First-principles data

We ran DFT-HSE06 on KTlMnSnI6 (R3) (lattice parameters set to TlAgMnSnI6 values) and found that its largest atomic spin magnetic moment is 4.522 μB.

We ran DFT-HSE06 on Cd3MgS2Se2 (Cmmm) (+1% uniaxial strain along [010], other dimensions held) and found that its computed VBM–CBM gap is 0.52 eV.